With Tersoff (force field), we obtain for ordered Ge$_{0.375}$Si$_{0.625}$ (Pm) (-1.6% axial strain in the [100] direction) an energy relative to the unstrained structure of 2.468 meV/atom and a uniaxial stress (tension positive) of -2.307 GPa.